DFT results

compound & case & method & remark & result \\
\hline
SiCl$_2$-elimination step cyclo[CH(SiCl$_2$)CHCHCHCH]* → (Cp)* + SiCl$_2$* on a Si/Ti-terminated C54-TiSi$_2$(131) slab (cell axes ordered a < b < c) & - & harmonic transition-state theory on rev-vdW-DF2 & this method missed its lab check on barriers & base-10 logarithm of the forward reaction rate constant in s⁻¹ at 200 °C 5.7; base-10 logarithm of the forward reaction rate constant in s⁻¹ at 300 °C 7.1; base-10 logarithm of the forward reaction rate constant in s⁻¹ at 400 °C 8.1; common logarithm of the rate constant of the back reaction in s⁻¹ per site, at 300 °C and unit coverages -4.2 \\
the reaction ScI3* → ScI2* + I* on Al/Sc-terminated Al3Sc(111) precovered with 5.2 C2H5 per nm² & 1.16 nm² cell & harmonic transition-state theory on RPBE//rev-vdW-DF2 & the layer rearranges into a higher form than its reference, and a lower one may exist; getting through the layer probably has a higher barrier; only an estimate, as no saddle converged; may be too fast, as any rise to the separated fragments isn't counted & base-10 logarithm of the forward reaction rate constant in s⁻¹ at 200 °C -12.2; base-10 logarithm of the forward reaction rate constant in s⁻¹ at 300 °C -7.9; base-10 logarithm of the forward reaction rate constant in s⁻¹ at 400 °C -4.9; log10 of the reactive sticking coefficient at 300 °C, neglecting site blocking by the layer -24.3 \\
surface reaction CH$_3$N(CH$_3$)CH$_2$CH$_2$NCH_ads → CH$_3$N(CH$_3$)CH$_2$CH$_2$N_ads + CH_ads on Ni$_2$Al$_3$(10-11), Al termination & - & harmonic transition-state theory on rev-vdW-DF2 & this method missed its lab check on barriers & base-10 logarithm of the forward reaction rate constant in s⁻¹ at 200 °C 0.1; base-10 logarithm of the forward reaction rate constant in s⁻¹ at 300 °C 2.4; base-10 logarithm of the forward reaction rate constant in s⁻¹ at 400 °C 4.1; common logarithm of the rate constant of the back reaction in s⁻¹ per site, at 300 °C and unit coverages -10.8 \\
the reaction MoH2Cp2* → MoH2(Cp)* + (Cp)* on Mo(110) precovered with 1.1 (Cp) per nm² & 1.75 nm² cell & harmonic transition-state theory on r2SCAN+rVV10//rev-vdW-DF2 & the same calculation in rev-vdW-DF2 missed its lab check on clean surfaces' barriers; an adsorbate's ring lies on the surface, and has nearly left its metal; it may split as it lands; may be too fast, as any rise to the separated fragments isn't counted & base-10 logarithm of the forward reaction rate constant in s⁻¹ at 200 °C 10.6; base-10 logarithm of the forward reaction rate constant in s⁻¹ at 300 °C 11.0; base-10 logarithm of the forward reaction rate constant in s⁻¹ at 400 °C 11.3 \\
conversion of adsorbed HCOOH to adsorbed COOH plus adsorbed hydrogen on Ru(0001) covered beforehand by 1.3 hfac per nm² & 1.59 nm² cell, hfac: hexafluoroacetylacetonate & harmonic transition-state theory on rev-vdW-DF2 & this method missed its lab check on clean surfaces' barriers; an adsorbed state may be short-lived & base-10 logarithm of the forward reaction rate constant in s⁻¹ at 200 °C 9.5; base-10 logarithm of the forward reaction rate constant in s⁻¹ at 300 °C 10.0; base-10 logarithm of the forward reaction rate constant in s⁻¹ at 400 °C 10.4 \\
dissociation of adsorbed CHCCHC into 2 adsorbed CHC on Ir(100) & - & harmonic transition-state theory on r2SCAN+rVV10//rev-vdW-DF2 & the same calculation in rev-vdW-DF2 missed its lab check on barriers & base-10 logarithm of the forward reaction rate constant in s⁻¹ at 200 °C -0.5; base-10 logarithm of the forward reaction rate constant in s⁻¹ at 300 °C 1.9; base-10 logarithm of the forward reaction rate constant in s⁻¹ at 400 °C 3.7; common logarithm of the rate constant of the back reaction in s⁻¹ per site, at 300 °C and unit coverages -2.1 \\
the reaction Co(tmeda)Cl2* → Co(CH3N(CH2)CH2CH2N(CH3)CH3)Cl2* + H* on Co/Si-terminated CoSi(100) precovered with 3.8 I per nm² & 1.56 nm² cell, tmeda: tetramethylethylenediamine & harmonic transition-state theory on RPBE//rev-vdW-DF2 & the search may have missed a lower arrangement of the layer; may be too fast, as any rise to the separated fragments isn't counted & base-10 logarithm of the forward reaction rate constant in s⁻¹ at 200 °C -10.4; base-10 logarithm of the forward reaction rate constant in s⁻¹ at 300 °C -6.5; base-10 logarithm of the forward reaction rate constant in s⁻¹ at 400 °C -3.8 \\
reaction NiCp2* → Ni(Cp)* + (Cp)* on Ni/Si-terminated NiSi(111) precovered with 1.3 (Cp) per nm² & 1.54 nm² cell & harmonic transition-state theory on rev-vdW-DF2 & this method missed its lab check on clean surfaces' barriers; the saddle is mainly another motion than the bond's breaking; may be too fast, as any rise to the separated fragments isn't counted & base-10 logarithm of the forward reaction rate constant in s⁻¹ at 200 °C 2.9; base-10 logarithm of the forward reaction rate constant in s⁻¹ at 300 °C 4.8; base-10 logarithm of the forward reaction rate constant in s⁻¹ at 400 °C 6.2 \\
the reaction HfBr4* + H* → HfBr3* + HBr* on Hf/N-terminated HfN(100) & - & harmonic transition-state theory on rev-vdW-DF2 & this method missed its lab check on barriers; freeing the products takes more than this barrier; a reactant or product has no intact minimum & 200 °C forward rate constant per site at unit coverages, log10(k/s⁻¹) -20.3; 300 °C forward rate constant per site at unit coverages, log10(k/s⁻¹) -14.3; 400 °C forward rate constant per site at unit coverages, log10(k/s⁻¹) -10.1 \\
bond scission in SiH$_2$I$_2$* yielding SiHI$_2$* + H* on Si-terminated Mo$_3$Si(110) after adsorption of an additional 8.9 Si atoms nm⁻² & 1.35 nm² cell & harmonic transition-state theory on RPBE//rev-vdW-DF2 & DFT didn't follow the whole path; the reactant is unbound in this method, so this means little & base-10 logarithm of the forward reaction rate constant in s⁻¹ at 200 °C 7.1; base-10 logarithm of the forward reaction rate constant in s⁻¹ at 300 °C 7.9; base-10 logarithm of the forward reaction rate constant in s⁻¹ at 400 °C 8.5 \\
reaction Co(acac)2* → Co(acac)* + acac* on Si-terminated CoSi2(111) precovered with 8.1 H per nm² & 1.49 nm² cell, acac: acetylacetonate & harmonic transition-state theory on rev-vdW-DF2 & this method missed its lab check on clean surfaces' barriers; the layer has a lower arrangement that the search missed; DFT didn't follow the whole path; may be too fast, as any rise to the separated fragments isn't counted & base-10 logarithm of the forward reaction rate constant in s⁻¹ at 200 °C 7.0; base-10 logarithm of the forward reaction rate constant in s⁻¹ at 300 °C 8.3; base-10 logarithm of the forward reaction rate constant in s⁻¹ at 400 °C 9.2; log10 of the reactive sticking coefficient at 300 °C, neglecting site blocking by the layer 0.0 \\
scission of Al(CH$_3$)ClI* into AlClI* and CH$_3$* on Al-terminated ZrAl$_3$ (110) in the D0₂₃ (ZrAl3-type) structure & - & harmonic transition-state theory on RPBE//rev-vdW-DF2 & - & base-10 logarithm of the forward reaction rate constant in s⁻¹ at 200 °C 9.3; base-10 logarithm of the forward reaction rate constant in s⁻¹ at 300 °C 9.8; base-10 logarithm of the forward reaction rate constant in s⁻¹ at 400 °C 10.1; common logarithm of the rate constant of the back reaction in s⁻¹ per site, at 300 °C and unit coverages 10.2; log10 of the fraction of gas-phase collisions with the surface that lead to reaction at 300 °C 0.0 \\
dissociation of adsorbed RuCl into adsorbed Ru and adsorbed Cl on Al/Ru-terminated RuAl(110) & - & harmonic transition-state theory on rev-vdW-DF2 & this method missed its lab check on barriers & base-10 logarithm of the forward reaction rate constant in s⁻¹ at 200 °C 6.6; base-10 logarithm of the forward reaction rate constant in s⁻¹ at 300 °C 7.6; base-10 logarithm of the forward reaction rate constant in s⁻¹ at 400 °C 8.3; common logarithm of the rate constant of the back reaction in s⁻¹ per site, at 300 °C and unit coverages 10.3 \\
the reaction Ta(CH3)3Cl2* → Ta(CH3)2Cl2* + CH3* on Al-terminated Al3Ta(110) precovered with 17.2 H per nm² & 1.4 nm² cell & harmonic transition-state theory on r2SCAN+rVV10//rev-vdW-DF2 & the same calculation in rev-vdW-DF2 missed its lab check on clean surfaces' barriers; the surface itself rearranges; the layer rearranges into a higher form than its reference, and a lower one may exist; the search may have missed a lower arrangement of the layer; may include a further rebuilding of the surface; only an estimate, as no saddle converged; may be too fast, as any rise to the separated fragments isn't counted; DFT didn't follow the whole path & base-10 logarithm of the forward reaction rate constant in s⁻¹ at 200 °C 0.3; base-10 logarithm of the forward reaction rate constant in s⁻¹ at 300 °C 2.4; base-10 logarithm of the forward reaction rate constant in s⁻¹ at 400 °C 3.9 \\
the reaction Ta(NH2)Cp2* + H* → Ta(NH2)(Cp)* + CpH* on N-terminated ε-TaN(10-11) & - & harmonic transition-state theory on rev-vdW-DF2 & this method missed its lab check on barriers; only an estimate, as no saddle converged & 200 °C forward rate constant per site at unit coverages, log10(k/s⁻¹) -6.8; 300 °C forward rate constant per site at unit coverages, log10(k/s⁻¹) -3.4; 400 °C forward rate constant per site at unit coverages, log10(k/s⁻¹) -0.9; common logarithm of the rate constant of the back reaction in s⁻¹ per site, at 300 °C and unit coverages -6.3 \\
elementary step CH$_2$CNH* + * → CH$_2$CN* + H* on NiAl(100) with Al termination & - & harmonic transition-state theory on RPBE//rev-vdW-DF2 & - & base-10 logarithm of the forward reaction rate constant in s⁻¹ at 200 °C 0.1; base-10 logarithm of the forward reaction rate constant in s⁻¹ at 300 °C 2.4; base-10 logarithm of the forward reaction rate constant in s⁻¹ at 400 °C 4.1; common logarithm of the rate constant of the back reaction in s⁻¹ per site, at 300 °C and unit coverages 0.2; log10 of the fraction of gas-phase collisions with the surface that lead to reaction at 300 °C 0.0 \\
reaction AlH3(N(CH3)3)* → AlH3* + N(CH3)3* on Al/Rh-terminated RhAl(110) precovered with 15.8 Rh per nm² & 1.01 nm² cell & harmonic transition-state theory on optB88-vdW//rev-vdW-DF2 & the same calculation in rev-vdW-DF2 missed its lab check on clean surfaces' barriers; an adsorbed state may be short-lived; it may split as it lands; only an estimate, as no saddle converged; may be too fast, as any rise to the separated fragments isn't counted & base-10 logarithm of the forward reaction rate constant in s⁻¹ at 200 °C -4.4; base-10 logarithm of the forward reaction rate constant in s⁻¹ at 300 °C -1.3; base-10 logarithm of the forward reaction rate constant in s⁻¹ at 400 °C 0.8 \\
splitting of surface-bound SiHI into surface-bound SiI and one hydrogen adatom on the molybdenum/silicon-terminated (110) face of tetragonal MoSi$_2$ & - & harmonic transition-state theory on rev-vdW-DF2 & this method missed its lab check on barriers; only an estimate, as no saddle converged; further bonds break past the saddle & base-10 logarithm of the forward reaction rate constant in s⁻¹ at 200 °C 13.0; base-10 logarithm of the forward reaction rate constant in s⁻¹ at 300 °C 13.0; base-10 logarithm of the forward reaction rate constant in s⁻¹ at 400 °C 12.9; common logarithm of the rate constant of the back reaction in s⁻¹ per site, at 300 °C and unit coverages 11.3 \\
surface reaction CH$_3$NC(CH$_3$)O_ads → CH$_3$C(O)NCH$_2$_ads + H_ads on single-crystal Co(0001) & - & harmonic transition-state theory on rev-vdW-DF2 & this method missed its lab check on barriers & base-10 logarithm of the forward reaction rate constant in s⁻¹ at 200 °C 7.1; base-10 logarithm of the forward reaction rate constant in s⁻¹ at 300 °C 8.1; base-10 logarithm of the forward reaction rate constant in s⁻¹ at 400 °C 8.8; common logarithm of the rate constant of the back reaction in s⁻¹ per site, at 300 °C and unit coverages 7.4 \\
surface reaction CH$_3$C(CH$_2$)O_ads → CH$_3$C(CH)O_ads + H_ads on single-crystal W(110) & - & harmonic transition-state theory on RPBE//rev-vdW-DF2 & - & base-10 logarithm of the forward reaction rate constant in s⁻¹ at 200 °C 9.6; base-10 logarithm of the forward reaction rate constant in s⁻¹ at 300 °C 10.2; base-10 logarithm of the forward reaction rate constant in s⁻¹ at 400 °C 10.7; common logarithm of the rate constant of the back reaction in s⁻¹ per site, at 300 °C and unit coverages 4.3 \\
the reaction Rh(Me-amd)(CO)2* → Rh(Me-amd)(CO)* + CO* on Rh(111) precovered with 10.2 O per nm² & 1.57 nm² cell, Me-amd: N,N'-dimethylacetamidinate & harmonic transition-state theory on RPBE//rev-vdW-DF2 & may be too fast, as any rise to the separated fragments isn't counted; the reactant is unbound in this method, so this means little & base-10 logarithm of the forward reaction rate constant in s⁻¹ at 200 °C 13.0; base-10 logarithm of the forward reaction rate constant in s⁻¹ at 300 °C 13.1; base-10 logarithm of the forward reaction rate constant in s⁻¹ at 400 °C 13.1 \\
Al(C$_2$H$_5$)$_3$* dissociation to Al(C$_2$H$_5$)$_2$* + C$_2$H$_5$* on Ir-precovered IrAl(110) (Al/Ir termination, 15.6 Ir adatoms nm⁻²) & 1.02 nm² cell & harmonic transition-state theory on RPBE//rev-vdW-DF2 & a bond is so stretched that an adsorbate may be little more than its pieces; an adsorbed state may be short-lived; it may split as it lands; no saddle, as the path falls straight to the products; may be too fast, as any rise to the separated fragments isn't counted & base-10 logarithm of the forward reaction rate constant in s⁻¹ at 200 °C 11.5; base-10 logarithm of the forward reaction rate constant in s⁻¹ at 300 °C 11.5; base-10 logarithm of the forward reaction rate constant in s⁻¹ at 400 °C 11.6 \\
the reaction CH3NH* → CH3N* + H* on Pt(111) & - & harmonic transition-state theory on optB88-vdW//rev-vdW-DF2 & the same calculation in rev-vdW-DF2 missed its lab check on barriers & base-10 logarithm of the forward reaction rate constant in s⁻¹ at 200 °C 2.7; base-10 logarithm of the forward reaction rate constant in s⁻¹ at 300 °C 4.6; base-10 logarithm of the forward reaction rate constant in s⁻¹ at 400 °C 5.9; common logarithm of the rate constant of the back reaction in s⁻¹ per site, at 300 °C and unit coverages 1.2 \\
reaction MoHCp2* → MoCp2* + H* on Si-terminated Mo5Si3(110) & - & harmonic transition-state theory on rev-vdW-DF2 & this method missed its lab check on barriers & base-10 logarithm of the forward reaction rate constant in s⁻¹ at 200 °C 7.6; base-10 logarithm of the forward reaction rate constant in s⁻¹ at 300 °C 8.6; base-10 logarithm of the forward reaction rate constant in s⁻¹ at 400 °C 9.3; common logarithm of the rate constant of the back reaction in s⁻¹ per site, at 300 °C and unit coverages 3.5 \\
reaction Al(N(CH3)2)3* → Al(N(CH3)2)2* + N(CH3)2* on Al-terminated θ-CuAl2(001) precovered with 2.2 dmap per nm² & 1.83 nm² cell, dmap: 1-dimethylamino-2-propoxide & harmonic transition-state theory on RPBE//rev-vdW-DF2 & the layer rearranges into a higher form than its reference, and a lower one may exist; the surface itself rearranges; may be too fast, as any rise to the separated fragments isn't counted; the reactant is unbound in this method, so this means little & base-10 logarithm of the forward reaction rate constant in s⁻¹ at 200 °C 0.1; base-10 logarithm of the forward reaction rate constant in s⁻¹ at 300 °C 2.3; base-10 logarithm of the forward reaction rate constant in s⁻¹ at 400 °C 3.9 \\
reaction Ni(CH2CHCH2)(Cp)* + H* → Ni(CH2CHCH2)* + CpH* on Ni-terminated δ-Ni2Si(100) (axes b < a < c) precovered with 7.6 H per nm² & 1.05 nm² cell & harmonic transition-state theory on r2SCAN+rVV10//rev-vdW-DF2 & the same calculation in rev-vdW-DF2 missed its lab check on clean surfaces' barriers; the layer rearranges into a higher form than its reference, and a lower one may exist; an adsorbate's ring lies on the surface, and has nearly left its metal; the barrier may be too low, as DFT didn't follow the whole path; DFT didn't follow the whole path; may be too fast, as any rise to the separated fragments isn't counted & 200 °C forward rate constant per site at unit coverages, log10(k/s⁻¹) 7.7; 300 °C forward rate constant per site at unit coverages, log10(k/s⁻¹) 8.6; 400 °C forward rate constant per site at unit coverages, log10(k/s⁻¹) 9.2 \\
reaction Ti(N(CH3)2)2Cl2* → Ti(N(CH3)2)2Cl* + Cl* on Si/Ti-terminated Ti5Si3(0001) & - & harmonic transition-state theory on optB88-vdW//rev-vdW-DF2 & the same calculation in rev-vdW-DF2 missed its lab check on barriers; the program warned about an electronic state; the barrier may be far too high, as the path may not begin at the reactant's lowest pose; it probably has a faster way to split & base-10 logarithm of the forward reaction rate constant in s⁻¹ at 200 °C 7.3; base-10 logarithm of the forward reaction rate constant in s⁻¹ at 300 °C 8.2; base-10 logarithm of the forward reaction rate constant in s⁻¹ at 400 °C 8.9; common logarithm of the rate constant of the back reaction in s⁻¹ per site, at 300 °C and unit coverages -3.6; log10 of the fraction of gas-phase collisions with the surface that lead to reaction at 300 °C 0.0 \\
reaction Hf(MeCp)2(CH3)* → Hf(MeCp)(CH3)* + (MeCp)* on Si-terminated HfSi(210) (axes b < c < a) & - & harmonic transition-state theory on r2SCAN+rVV10//rev-vdW-DF2 & the same calculation in rev-vdW-DF2 missed its lab check on barriers & base-10 logarithm of the forward reaction rate constant in s⁻¹ at 200 °C 9.0; base-10 logarithm of the forward reaction rate constant in s⁻¹ at 300 °C 9.7; base-10 logarithm of the forward reaction rate constant in s⁻¹ at 400 °C 10.2; common logarithm of the rate constant of the back reaction in s⁻¹ per site, at 300 °C and unit coverages 6.0 \\